[r2SCAN meta-GGA] tetragonal NiFe in No. 131, initial symmetry P42/mmc: ΔE_f = -0.09 eV atom⁻¹
[PET-OMat-S (machine-learned potential)] Mn4NO in I41md (remark: not the ground state; doubtful: it relaxed to a cell whose proportions differ from the given one's by over 8%): V/N = 14.5 A^3/atom
[r2SCAN meta-GGA] tetragonal LiLuH4 in No. 88: V/N = 10.0 A^3/atom
[DFT (PBEsol)] tetragonal Ta4AlSn in No. 97: V/N = 18.0 A^3/atom
[DFT-LDA] tetragonal NiAg6Al in No. 123 (remark: doubtful: it includes the strain energy of another functional's geometry): ΔE_f = 0.05 eV atom⁻¹
[DFT (PBEsol)] LuCoGa5 in P4/mmm, +1.6% uniaxial strain along [110], other dimensions held: electronic density of states near the Fermi level (within about 0.2 eV) = 0.283 states/eV per atom, strain-induced change in total energy = 1.852 meV per atom, axial stress under uniaxial loading (tensile positive) = 2.558 GPa
[HISS] tetragonal FePt2Ni in No. 123, (001) biaxial strain, ε = +0.75%: calculated E_g = 0.00 eV
[r2SCAN meta-GGA] hexagonal YNi3B2 in No. 191, cell parameters taken from YRh3B2: θ_D from the mean sound velocity = 428.5 K
[HSE06 hybrid DFT] β-Ga2Se3, uniaxial [010] strain of +1%, laterally clamped: calculated E_g = 2.12 eV [experiment: unstrained Ga2Se3 (β, Cc): band gap 1.98 eV (300 K, indirect, optical absorption)]
[DFT (PBEsol)] Ag3NO3Se in R3c, +0.5% uniaxial strain along [1-100]: V/N = 14.7 A^3/atom
[HSE06 hybrid DFT] tetragonal LaPbBi2 in No. 123: calculated E_g = 0.00 eV
[r2SCAN meta-GGA] tetragonal In5Sn3 in No. 123: V/N = 26.7 A^3/atom
[r2SCAN meta-GGA] trigonal InTe2 in No. 164, (10-10) biaxial strain, ε = -0.5%: c-axis length = 5.595 angstrom, calculated density = 6.717 g/cm^3, ⟨d_NN⟩ = 2.993 angstrom, minimum first-shell coordination distance d_min of Te = 2.993 angstrom, maximum first-shell bond length around tellurium = 3.425 angstrom, ε_zz (z normal to the (10-10) plane) = 0.459 %
[HSE06 hybrid DFT] trigonal SrNb2O6 in No. 162: threshold energy for strong absorption (10 per micrometer) = 5.564 eV, spectral reflectance at 589 nm = 11.19 %, n(589 nm) = 2.006, extinction coefficient k at 589 nm = 0.000, n(193 nm) = 2.689, extinction coefficient k at 193 nm = 1.272
[LAK] tetragonal Ti3Cu4 in No. 139: net magnetic moment μ = 0.06 μB/atom
[r2SCAN meta-GGA] monoclinic Sn3Se4 in No. 12, (001) biaxial strain, ε = -2%: electronic density of states near the Fermi level (within about 0.2 eV) = 0.363 states/eV per atom, strain-induced change in total energy = 4.851 meV per atom, mean in-plane stress (negative in compression) = -1.350 GPa
[DFT (PBEsol)] hexagonal KCdGeO3F in No. 187: ΔE_f = -1.46 eV atom⁻¹
[SOGGA11] tetragonal Nb7Ge in No. 139 (remark: doubtful: it includes the strain energy of another functional's geometry): ΔE_f = -0.09 eV atom⁻¹
[MACE-MPA-0 (machine-learned potential)] LiMgPtSb in F-43m: ΔE_f = -0.60 eV atom⁻¹
[DFT (PBEsol)] orthorhombic NaCNS in No. 57: directionally averaged hole effective mass (harmonic mean) = 2.703 m₀
[HSE06 hybrid DFT] triclinic Ag3Te6BrCl2 in No. 1: V/N = 30.2 A^3/atom
[DFT (PBEsol)] tetragonal Tm2PdPtSb2 in No. 115: lattice parameter a = 4.608 angstrom, c-axis length = 6.520 angstrom, calculated density = 10.59 g/cm^3, ⟨d_NN⟩ = 2.820 angstrom
[DFT (PBEsol)] tetragonal Mn4HgO5 in No. 87, cell parameters taken from Cd4HgO5: calculated E_g = 0.00 eV
[DFT (PBEsol)] cubic Rb2MnFeC6N6 in No. 225, under uniaxial strain of -0.5% in the [111] direction: lattice parameter a = 9.892 angstrom, calculated density = 3.005 g/cm^3, ⟨d_NN⟩ = 1.559 angstrom, minimum first-shell coordination distance d_min of Mn = 1.906 angstrom, maximum first-shell bond length around manganese = 1.906 angstrom, average lateral strain = 0.238 %
[r2SCAN meta-GGA] PbMoF6 in R-3: electronic density of states near the Fermi level (within about 0.2 eV) = 0.943 states/eV per atom, spin polarization near the Fermi level = 100 %, highest spin moment of any atom = 1.755 Bohr magnetons
[HSEsol] triclinic Hf2NbVN4 in No. 2, P-1 ordered phase, 80% dissimilar pairs: calculated E_g = 0.00 eV
[DFT (PBEsol)] tetragonal Ca2NiAu3Ga4 in No. 115, (100) biaxial strain, ε = +3.6% (remark: doubtful): electronic density of states near the Fermi level (within about 0.2 eV) = 0.516 states/eV per atom, strain-induced change in total energy = 14.34 meV per atom
[DFT-LDA] tetragonal CsRbCa2As2 in No. 99: calculated E_g = 1.04 eV
[r2SCAN meta-GGA] trigonal ZrTiVN3 in No. 156, (0001) biaxial strain, ε = +2.4%: electronic density of states near the Fermi level (within about 0.2 eV) = 0.532 states/eV per atom, strain-induced change in total energy = 15.41 meV per atom, mean in-plane stress (negative in compression) = 9.709 GPa
[DFT (PBEsol)] XA-type Fe2CoSi, (001) biaxial strain, ε = +1%: V/N = 10.7 A^3/atom
[PBEsol+DMFT] tetragonal Gd2MoO2 in No. 139, under uniaxial strain of +2% in the [001] direction (remark: 4f levels left out): calculated E_g = 0.00 eV
[MACE-MPA-0 (machine-learned potential)] hexagonal MgYAg2 in No. 194: incompressibility = 64 GPa